Simulation summary

Crystal	Symmetry	Method	Refractive index at 589 nm (across c)	Refractive index at 589 nm (along c)
Cs$_3$TlSe$_2$O$_6$	#164	r2SCAN shifted to the HSE06 gap	1.87	1.77